optB88-vdW//rev-vdW-DF2 gives Ir(C2H4)2Cp adsorbed on Ir(211) precovered with 4.4 CO per nm² (1.82 nm² cell) (remark: the same calculation in rev-vdW-DF2 missed its lab check on clean surfaces) a formation energy (against Ir(C2H4)2Cp(g)) of -3.57 eV and a change in adsorption energy from the clean surface (positive if weaker) of 1.17 eV.
HISS predicts that substitutional nitrogen (N_O) near the interface in an amorphous HfO2-on-InGaZn4O7 stack, both layers amorphous (4.0 Å into the amorphous InGaZn4O7 from interface 2, at a site bonded to 1 Ga + 2 Zn, Fermi level at the VBM of amorphous InGaZn4O7, against N2 molecules and O2 molecules) (remark: one site in one model; includes a wider rearrangement of the stack; not converged with the cell's size; not checked against measurements) has a formation energy (charge +4) of -4.31 eV.
r²SCAN+rVV10//rev-vdW-DF2 gives SiH3SiH2SiH2 on the Si-terminated (10-12) surface of TaSi2 precovered with 6.5 I/nm² (1.53 nm² cell) (remark: the same calculation in rev-vdW-DF2 missed its lab check on clean surfaces; an adsorbed state may be short-lived; the search may have missed a lower arrangement of the layer) a formation energy (against SiH4(g) and H2(g)) of 0.77 eV and a change in adsorption energy from the clean surface (positive if weaker) of 2.51 eV.
HSE06 hybrid DFT predicts that oxygen vacancy near the HfSiO4/Si(001) interface (4.4 Å into the amorphous HfSiO4 from interface 2, the lower (001) face of Si against HfSiO4, at a site bonded to 1 Hf + 2 Si, Fermi level at the VBM of Si, against O2 molecules) (remark: one site in one model; includes a wider rearrangement of the stack; not converged with the cell's size; not checked against measurements) has a formation energy (charge 0) of 5.05 eV.